Relaxed structures from a DFT study of B on Sb's site in Al8SbAs7 (F-43m)

They can include metastable forms and reference structures, such as a clean host or a free molecule. Learned potentials proposed many of the starting structures, and made any amorphous part.

A periodic cell (Al32As28BSb3, charge -1, net moment 1 μB), relaxed in HSE06:
64
Lattice="0 11.485 0 -11.485 0 0 0 0 11.485" pbc="T T T"
As -8.678 2.8 0.002
Sb -5.755 5.743 0.003
As -0.005 5.742 0.001
As -8.674 8.682 0.007
As -2.82 8.676 0.016
As -5.744 11.482 0.001
Al -10.18 1.164 1.188
Al -1.256 10.254 1.24
Al -4.293 1.43 1.429
Al -1.435 4.271 1.416
Al -10.072 7.199 1.439
Al -7.174 10.037 1.445
Al -7.276 4.213 1.477
Al -4.218 7.255 1.479
As -11.474 2.76 2.763
As -0.029 8.677 2.808
As -8.668 11.472 2.809
As -2.823 11.471 2.811
As -5.748 2.865 2.862
As -8.631 5.74 2.861
As -2.861 5.727 2.864
As -5.735 8.603 2.88
Al -7.273 1.481 4.218
Al -10.01 4.199 4.201
Al -1.481 7.263 4.218
Al -4.219 10.003 4.228
Al -1.437 1.418 4.28
Al -4.315 4.306 4.306
Al -7.187 7.169 4.313
Al -10.07 10.041 4.289
As -8.634 2.862 5.744
As -2.864 2.867 5.728
As -5.747 5.744 5.74
Sb -0.005 5.741 5.741
As -8.629 8.619 5.746
Sb -5.755 11.479 5.739
As -0.005 11.482 5.74
As -2.863 8.616 5.754
Al -10.077 1.434 7.203
Al -7.188 4.316 7.169
Al -4.315 7.176 7.178
Al -1.438 10.064 7.206
Al -4.231 1.488 7.252
Al -1.486 4.221 7.264
Al -10.01 7.28 7.285
Al -7.274 10.005 7.27
As -5.75 2.878 8.607
As -8.635 5.737 8.625
As -2.862 5.757 8.62
As -5.749 8.619 8.62
As -8.674 0.002 8.678
As -2.833 0.019 8.663
As -0.041 2.805 8.676
As -11.475 8.722 8.721
Al -7.184 1.438 10.049
Al -4.228 4.23 9.997
Al -7.275 7.266 10.004
Al -10.078 4.276 10.053
Al -1.436 7.207 10.068
Al -4.294 10.052 10.055
Al -1.266 1.226 10.239
Al -10.182 10.306 10.301
B -0.086 0.007 11.483
As -2.826 2.812 11.46

A periodic cell (Al32As28BSb3), relaxed in DD-RSH-CAM with forces of up to 0.11 eV/Å left:
64
Lattice="0 11.485 0 -11.485 0 0 0 0 11.485" pbc="T T T"
As -2.849 2.832 -0.001
As -8.654 8.639 0.002
As -2.839 8.647 0
Al -10.213 1.262 1.13
Al -1.284 10.202 1.232
Al -4.304 1.416 1.433
Al -1.45 4.305 1.428
Al -10.071 7.182 1.433
Al -7.178 10.035 1.429
Al -7.274 4.212 1.472
Al -4.233 7.252 1.484
As -0.019 2.768 2.752
As -0.027 8.665 2.796
As -8.715 11.466 2.754
As -2.822 11.459 2.796
As -5.756 2.857 2.857
As -8.63 5.73 2.857
As -2.877 5.74 2.876
As -5.744 8.607 2.877
Al -7.286 1.485 4.199
Al -9.999 4.198 4.198
Al -1.482 7.276 4.221
Al -4.211 10.004 4.222
Al -1.444 1.403 4.272
Al -4.32 4.301 4.306
Al -7.184 7.165 4.306
Al -10.083 10.042 4.273
As -8.644 2.842 5.733
As -2.865 2.856 5.721
As -5.749 5.737 5.736
Sb -0.017 5.727 5.729
As -8.63 8.62 5.722
Sb -5.76 11.469 5.729
As -0.005 11.481 5.732
As -2.863 8.622 5.755
Al -10.074 1.413 7.206
Al -7.185 4.302 7.154
Al -4.313 7.173 7.169
Al -1.419 10.068 7.205
Al -4.205 1.495 7.267
Al -1.485 4.208 7.266
Al -9.99 7.283 7.27
Al -7.278 10 7.266
As -5.749 2.865 8.595
As -8.622 5.737 8.596
As -2.871 5.741 8.604
As -5.746 8.615 8.604
As -2.805 0.005 8.694
As -0.027 2.805 8.677
As -11.483 8.685 8.698
As -8.681 11.461 8.678
Al -7.185 1.418 10.028
Al -4.231 4.229 9.992
Al -10.069 4.3 10.028
Al -7.258 7.257 9.992
Al -1.442 7.184 10.058
Al -4.302 10.045 10.057
Al -1.242 1.335 10.318
Al -10.148 10.249 10.324
As -8.671 2.814 11.447
B -0.096 11.397 11.433
Sb -5.756 5.731 11.478
As -0.007 5.736 11.478
As -5.749 11.479 11.477

A periodic cell (Al32As28BSb3, charge -1, net moment 1 μB), relaxed in DD-RSH-CAM with forces of up to 0.16 eV/Å left:
64
Lattice="0 11.485 0 -11.485 0 0 0 0 11.485" pbc="T T T"
As -2.838 2.825 -0.001
Sb -5.755 5.736 0.003
As -0.007 5.739 0.001
As -8.664 8.654 0.004
As -2.826 8.665 0.01
As -5.751 11.482 0.001
Al -10.243 1.228 1.15
Al -1.253 10.237 1.212
Al -4.3 1.424 1.439
Al -1.45 4.294 1.434
Al -10.067 7.19 1.44
Al -7.19 10.038 1.438
Al -7.28 4.209 1.482
Al -4.228 7.26 1.484
As -0.005 2.773 2.767
As -0.029 8.676 2.799
As -8.709 11.481 2.772
As -2.814 11.461 2.799
As -5.755 2.859 2.869
As -8.631 5.734 2.868
As -2.875 5.742 2.878
As -5.744 8.611 2.88
Al -7.293 1.476 4.206
Al -10.013 4.194 4.204
Al -1.484 7.274 4.222
Al -4.215 10.005 4.223
Al -1.444 1.414 4.279
Al -4.319 4.303 4.311
Al -7.187 7.17 4.312
Al -10.076 10.045 4.28
As -8.641 2.849 5.746
As -2.868 2.86 5.734
As -5.75 5.739 5.743
Sb -0.011 5.734 5.741
As -8.631 8.621 5.736
Sb -5.757 11.478 5.741
As -0.007 11.482 5.743
As -2.865 8.623 5.758
Al -10.073 1.419 7.218
Al -7.189 4.302 7.168
Al -4.315 7.175 7.177
Al -1.43 10.062 7.217
Al -4.215 1.482 7.273
Al -1.489 4.209 7.273
Al -10.008 7.278 7.278
Al -7.282 10.001 7.274
As -5.751 2.866 8.61
As -8.626 5.74 8.612
As -2.871 5.745 8.616
As -5.746 8.618 8.616
As -2.8 0.019 8.704
As -0.036 2.801 8.691
As -11.472 8.698 8.711
As -8.688 11.457 8.691
Al -7.199 1.423 10.042
Al -4.231 4.222 9.999
Al -10.069 4.288 10.043
Al -7.269 7.261 10
Al -1.44 7.195 10.059
Al -4.296 10.05 10.058
Al -1.242 1.28 10.319
Al -10.201 10.258 10.33
As -8.681 2.808 11.477
B -0.055 11.446 11.46

A periodic cell (Al32As28BSb3, charge -2), relaxed in DD-RSH-CAM:
64
Lattice="0 11.485 0 -11.485 0 0 0 0 11.485" pbc="T T T"
As -8.692 2.797 0.03
Sb -5.746 5.743 -0.001
As -2.799 8.691 0.013
Al -10.297 1.192 1.205
Al -1.189 10.3 1.183
Al -4.285 1.433 1.431
Al -1.437 4.28 1.431
Al -10.056 7.204 1.431
Al -7.21 10.053 1.431
Al -7.276 4.213 1.472
Al -4.213 7.276 1.464
As -8.686 0.021 2.8
As -11.469 2.803 2.8
As -0.018 8.691 2.793
As -2.799 11.471 2.793
As -5.746 2.867 2.865
As -8.622 5.743 2.865
As -2.868 5.747 2.862
As -5.742 8.622 2.862
Al -7.276 1.474 4.215
Al -10.015 4.213 4.215
Al -1.47 7.276 4.208
Al -4.213 10.019 4.208
Al -1.437 1.433 4.279
Al -4.311 4.31 4.305
Al -7.18 7.179 4.305
Al -10.056 10.053 4.279
Sb -5.746 -0.001 5.741
As -0.004 0 5.74
As -8.627 2.862 5.745
As -2.871 2.867 5.741
As -5.748 5.742 5.742
Sb -0.005 5.743 5.741
As -8.622 8.618 5.741
As -2.867 8.621 5.736
Al -10.063 1.426 7.213
Al -7.184 4.305 7.179
Al -4.311 7.178 7.174
Al -1.437 10.053 7.204
Al -4.22 1.474 7.271
Al -1.478 4.213 7.271
Al -10.015 7.269 7.271
Al -7.276 10.011 7.271
As -5.751 2.862 8.622
As -8.627 5.738 8.622
As -2.871 5.743 8.617
As -5.746 8.618 8.617
As -2.806 0.021 8.68
As -0.035 2.797 8.687
As -11.469 8.684 8.681
As -8.692 11.454 8.687
Al -4.22 4.213 10.01
Al -7.277 7.269 10.009
Al -7.219 1.426 10.057
Al -10.063 4.27 10.057
Al -1.437 7.204 10.051
Al -4.285 10.053 10.051
Al -1.21 1.192 10.291
Al -10.297 10.279 10.291
B -11.478 0.011 11.473
As -5.746 0 11.483
As -2.806 2.803 11.463
As -0.004 5.744 11.483
As -8.686 8.684 11.463

A periodic cell (Al32As28BSb3, charge -1, net moment 1 μB), relaxed in DD-RSH-CAM:
64
Lattice="0 11.485 0 -11.485 0 0 0 0 11.485" pbc="T T T"
As -8.678 2.8 0.003
Sb -5.755 5.744 0.004
As -0.005 5.742 0.001
As -8.674 8.681 0.006
As -2.82 8.676 0.016
As -5.745 11.482 0
Al -10.181 1.163 1.188
Al -1.255 10.253 1.241
Al -4.294 1.43 1.429
Al -1.435 4.271 1.417
Al -10.072 7.199 1.439
Al -7.174 10.037 1.445
Al -7.276 4.213 1.477
Al -4.217 7.255 1.479
As -11.473 2.76 2.763
As -0.029 8.677 2.808
As -8.668 11.473 2.809
As -2.823 11.471 2.811
As -5.748 2.865 2.862
As -8.631 5.741 2.861
As -2.861 5.727 2.864
As -5.735 8.602 2.88
Al -7.273 1.481 4.218
Al -10.01 4.199 4.201
Al -1.481 7.263 4.218
Al -4.218 10.003 4.228
Al -1.436 1.418 4.28
Al -4.315 4.306 4.306
Al -7.187 7.169 4.313
Al -10.07 10.041 4.289
As -8.634 2.862 5.745
As -2.864 2.867 5.728
As -5.747 5.744 5.74
Sb -0.005 5.741 5.741
As -8.629 8.619 5.746
Sb -5.755 11.479 5.739
As -0.005 11.482 5.74
As -2.863 8.617 5.754
Al -10.077 1.434 7.203
Al -7.188 4.316 7.169
Al -4.315 7.176 7.178
Al -1.437 10.064 7.207
Al -4.231 1.488 7.251
Al -1.486 4.221 7.264
Al -10.01 7.28 7.285
Al -7.274 10.005 7.27
As -5.75 2.878 8.607
As -8.636 5.737 8.625
As -2.862 5.757 8.619
As -5.749 8.62 8.62
As -8.675 0.001 8.678
As -2.833 0.02 8.663
As -0.042 2.805 8.676
As -11.474 8.722 8.721
Al -7.185 1.437 10.049
Al -4.228 4.23 9.997
Al -7.275 7.266 10.004
Al -10.078 4.275 10.053
Al -1.436 7.207 10.068
Al -4.294 10.052 10.055
Al -1.267 1.228 10.238
Al -10.182 10.306 10.302
B -0.087 0.008 11.482
As -2.827 2.813 11.459
